NbWS3Se in P3m1, No. 156, +1.2% biaxial strain in the (0001) plane
functional: GFN1-xTB (tight binding)
volume: 17.4 Å³ per atom

TiWN2 in P-3m1, No. 164, at 15 GPa
functional: DFT-PBEsol
volume: 9.3 Å³ per atom